Within PBE, TaNbCN [P3m1, no. 156] (biaxially strained by -0.5% in the (0001) plane) is found to have an average volume per atom of 10.9 Å3/atom.
Within PBEsol, KMgNiO6I [P312, no. 149] (biaxially strained by +3.6% in the (0001) plane) (remark: doubtful) is found to have a reciprocal of the direction-averaged inverse hole effective mass of 8.153 mₑ.
Ge2SSe [R-3m] was studied in PBE, where its bulk elastic modulus equals 61 GPa.
Within r2SCAN+D3(BJ), HfPtS4 [P2/m, no. 10] (biaxially strained by +1.5% in the (100) plane) is found to have a reciprocal of the direction-averaged inverse hole effective mass of 0.766 mₑ, a strain energy of 4.331 meV per atom and a mean biaxial stress (tension positive) of 2.305 GPa.
zinc-blende AlP [F-43m] was studied in PET-OMat-S+D3(BJ) (machine-learned potential), where its average volume per atom equals 20.3 Å3/atom.
Within PET-OMat-S (machine-learned potential), NbPb2C2Sn [Imm2, no. 44] (pressure: 3 GPa) is found to have an average volume per atom of 20.2 Å3/atom.
Within PET-MAD-S 1.6 (machine-learned potential), zinc-blende indium monophosphide [F-43m, no. 216] (+3.6% shear deformation between [110] and [001]) is found to have a wavenumber of the lowest-lying optical phonon at the Brillouin zone centre (negative if imaginary) of 288.1 cm⁻¹.
ordered W0.5Mo0.5S2 [P-6m2, no. 187] (biaxially strained by +2% in the (0001) plane) was studied in PET-OMat-S+D3(BJ) (machine-learned potential) (remark: without LO-TO splitting), where its highest phonon wavenumber at q = 0 (without LO–TO splitting) equals 454 cm⁻¹.
Within PBE, PbCd2SSe2 [P-3m1, no. 164] (biaxially strained by +1.2% in the (0001) plane) is found to have an out-of-plane strain normal to (0001) of -1.139 %.
InGaAl8As10 [Cm] was studied in PBE, where its ΔHf equals -0.44 eV atom⁻¹.
Within PBEsol, TaNb2C3 [P-3m1, no. 164] is found to have an electronic density of states near the Fermi level (within about 0.2 eV) of 0.343 states/eV per atom.
zinc-blende nickelous oxide was studied in AM05, where its total magnetic moment per atom equals 0.88 μ_B/atom.